* bixbyite In2O3, In-site Mo next to an In-site vacancy, charge +1, spin 1/2, on the In site with 6 O at a mean 2.18 Å and the In site with 6 O at a mean 2.19 Å, about C1 symmetry, nucleus: In with 6 O at 2.07 to 2.30 Å, 2.3 Å from the atom with the most spin: HSE06 (remark: this charge is never the stable one; the isotropic part lacks core polarization) smallest-magnitude principal value of the ¹¹⁵In hyperfine tensor -144 MHz, A(¹¹⁵In) principal value (second largest in magnitude) -146 MHz, largest-magnitude principal value of the ¹¹⁵In hyperfine tensor -150 MHz